Calculated properties

Within r2SCAN meta-GGA, Cr_Mo in Mo2 W3 (I4/mmm) (substitution level 1/10) is found to have an average DOS within approximately ±0.4 eV of the Fermi level of 0.495 states/eV per atom.
A (110)-oriented surface of chalcopyrite CGSe (I-42d) (thickness t = 8.0 Å) was studied in CHGNet 0.3.0 (machine-learned potential), where its γ_surf equals 0.23 J/m².
Within DFT (PBE), Mn1 Nb1 (R-3m) is found to have an E_form of 0.28 eV per atom.
Within DFT (PBE), a (11-20)-oriented surface of ferroelectric lithium metaniobate (R3c) (thickness t = 10.4 Å) is found to have an average distance from each atom to its closest neighbor of 1.884 angstrom, a film thickness t from the outermost nuclear positions of 9.795 angstrom and a minimum nearest-neighbour distance of 1.777 angstrom.
A (100)-oriented surface of ZrTiO4 (zirconium titanate) (Pmma) (thickness t = 5.8 Å) was studied in DFT (PBEsol), where its γ_surf equals 0.84 J/m².
A neutral Ge vacancy (site 5 of 9) in Ge9Si (Cm) (30-atom cell) was studied in DFT-LDA (remark: doubtful), where its net spin magnetisation per cell equals 0.000 μB.
Ba1 Hf2 O6 Pb1 (Amm2) was studied in AM05, where its volume per atom equals 14.3 Å^3/atom.
A nanosheet of 14H-cadmium diiodide (1-layer slab) was studied in PET-OMat-S+D3(BJ) (machine-learned potential), where its energy of cleavage equals 0.21 J/m².
Within DFT (PBE), a (10-10)-oriented surface of Al1 Ta1 (R-3m) (thickness t = 6.8 Å) is found to have a calculated Eg of 0.00 eV. Experimentally, bulk Al1 Ta1 (phase not stated) has a band gap of 0 eV (metallic, no gap).
Within DFT (PBEsol), a (100)-oriented surface of As1 Ga2 In1 P2 (Imm2) (thickness t = 6.1 Å) (remark: doubtful: it includes the strain energy of another functional's geometry) is found to have a γ_surf of 0.76 J/m².
Neutral Co_Al in Al2 Co1 Cu1 (P4/mmm) (simulation box of 32 atoms) was studied in DFT (PBE), where its average DOS within approximately ±0.4 eV of the Fermi level equals 0.486 states/eV per atom, its spin polarization ratio near the Fermi energy equals -8.25 %, its net spin magnetisation per cell equals 3.844 μB and its largest on-site spin moment equals 1.227 μB.
Within DFT-LDA, a (010)-oriented surface of MnP-type nickel monogermanide (thickness t = 5.2 Å) (remark: doubtful: it includes the strain energy of another functional's geometry) is found to have a γ_surf of 1.78 J/m².
A (100)-oriented surface of Co2 Cu1 (C2/m) (thickness t = 9.0 Å) was studied in DFT (PBE), where its average DOS within approximately ±0.2 eV of the Fermi level equals 0.962 states/eV per atom, its spin polarization ratio near the Fermi energy equals -67.34 % and its largest on-site spin moment equals 1.746 μB.
Te substituting for Cl in zinc-blende CuCl (F-43m) (1 in 16) was studied in DFT (PBEsol), where its calculated largest spacing between adjacent energy levels near the Fermi level equals 0.613 eV and its calculated energy gap between occupied and unoccupied states equals 0.000 eV. As measured, undoped CuCl (F-43m) has a band gap of 3.5 eV (direct).
Within PET-OMAD-S (machine-learned potential), a (11-20)-oriented surface of Al1 Ga1 O3 (R3c) (thickness t = 4.9 Å) is found to have a γ_surf of 1.68 J/m².
Within HSEsol, a (010)-oriented surface of Ge1 Hf1 O7 Sc2 (Cm) (thickness t = 4.4 Å) is found to have a calculated Eg of 4.95 eV.
Within r²SCAN+rVV10, Hf_Ti (next to 4 Mo and 6 Si) in Mo1 Nb1 Si4 Ti2 (Pmm2) (substitution level 1/8) is found to have an average DOS within approximately ±0.4 eV of the Fermi level of 0.465 states/eV per atom.
A sheet of WMoO6 (Amm2) (1 layer) was studied in rev-vdW-DF2 (remark: doubtful), where its conduction band minimum below the vacuum level equals 8.18 eV.
Neutral V_Pb (site 2 of 2) in Pb4 Sn1 Te5 (C2/m) (30-atom simulation cell, with respect to the elemental phases) was studied in DFT (PBEsol) (remark: doubtful), where its E_f equals 1.36 eV.
Al2 Ni3 (P4/mmm) was studied in r2SCAN meta-GGA, where its average DOS within approximately ±0.4 eV of the Fermi level equals 0.604 states/eV per atom, its spin polarization ratio near the Fermi energy equals -18.79 % and its largest on-site spin moment equals 0.471 μB.
Within DFT-LDA, a (0001)-oriented surface of hcp nickel (thickness t = 8.0 Å) is found to have an average DOS within approximately ±0.2 eV of the Fermi level of 1.983 states/eV per atom, a spin polarization ratio near the Fermi energy of -81.41 % and a largest on-site spin moment of 0.633 μB.
Within PBE+D3, Bi4 S2 Se3 Te1 (Cm) is found to have an E_form of -0.35 eV per atom.
Within DFT (PBEsol), Te_As in a sheet of As1 Br1 W1 (biaxially strained in plane by +2%, doped at 1 in 12) is found to have a substitutional energy of -0.15 eV.
Within DFT-LDA, a (001)-oriented surface of face-centered cubic elemental ruthenium (thickness t = 5.6 Å) is found to have an electron work function of 5.00 eV. When Ru (P63/mmc) is measured, the work function is 5.52 eV ((001) face, macroscopic work function).
Cs3 Ga4 Rb1 S8 (C2) was studied in r2SCAN meta-GGA, where its harmonic mean of the directional hole effective masses equals 2.085 m0 and its energy relative to the composition-weighted average of CsGaS2 and RbGaS2 in their C2/c forms equals 2.050 meV per atom.
Within PET-OMat-S (machine-learned potential), TiMoC (P3m1) is found to have a lowest zone-center optical phonon frequency (negative if imaginary) of 191.6 cm^-1.
Within DFT (PBE), a (100)-oriented surface of Co1 Ru1 Si2 (P21) (thickness t = 9.2 Å) is found to have an electron work function of 4.40 eV.
Within DFT (PBE), a (11-20)-oriented surface of Cr1 Mn1 Te2 (R3m) (thickness t = 4.4 Å) is found to have a γ_surf of 0.27 J/m².
Within rev-vdW-DF2, a nanosheet of SiC (carborundum) (P-6m2) (1-layer slab) is found to have a conduction band minimum below the vacuum level of 2.66 eV. As measured, SiC (6H, P63mc) has an electron affinity of 3.8 eV.
Neutral V_As (next to 3 Al and 1 Ga) in Al1 As2 Ga3 N2 (P3m1) (simulation box of 32 atoms) was studied in vdW-DF-C09 (remark: doubtful), where its average DOS within approximately ±0.4 eV of the Fermi level equals 0.179 states/eV per atom.
Within optB88-vdW, Al4 As1 Sb3 (I-42m) is found to have a calculated largest spacing between adjacent energy levels near the Fermi level of 1.191 eV and a calculated energy gap between occupied and unoccupied states of 1.191 eV.
Br3 Cl5 Ta1 Y1 (P1) was studied in SevenNet-l3i5+D3(BJ) (machine-learned potential), where its E_form equals -1.67 eV per atom.